Computed values

Compound	Symmetry	Case	Functional	Mean atomic volume [A^3/atom]
RuCo	Cm	-1.5% strain applied along the [001] axis	PBEsol	12